Calculated properties

| Compound | Symmetry | Case | Method | Remark | Result |
|---|---|---|---|---|---|
| MoSTe | No. 164 | nitrogen-on-sulfur substitution (N_S), under -0.8% of biaxial strain in the (0001) plane (on the ordered crystal's own axes), 1 in 8 | HSE03 | - | theoretical gap between filled and empty levels 0.000 eV |
| Sn3HfS8 | No. 8 | neutral sulfur vacancy (V_S) (site 8 of 8), 24-atom cell | HSE06 | - | theoretical gap between filled and empty levels 0.105 eV; net spin moment of the cell 0.001 μB; largest spin moment on one atom 0.000 μB |
| Cd6S3SeTe2 | P3m1 | Mn substituting for Cd (site 6 of 6), 1 in 18 | PBEsol | doubtful: the moment doesn't fit the electron count, so bands are partly filled on this k-mesh | theoretical gap between filled and empty levels 0.000 eV |
| Si5C3 | No. 215 | neutral silicon on the carbon site (Si_C), 32-atom cell | HSE06 | - | theoretical gap between filled and empty levels 0.000 eV |